Calculated properties

PBE+D3(BJ) predicts that WMo<sub>3</sub>S<sub>5</sub>Se<sub>3</sub> (P3m1) (-0.8% (0001) biaxial strain) has an a-axis length of 3.170 Å, a length of lattice vector c of 24.72 Å, a crystallographic density D<sub>x</sub> of 6.706 g/cc, a mean distance to the closest neighbouring atom of 2.429 Å, a minimum distance from Mo to its nearest neighbors of 2.394 Å and a maximum first-shell Mo–neighbour separation r<sub>max</sub> of 2.517 Å.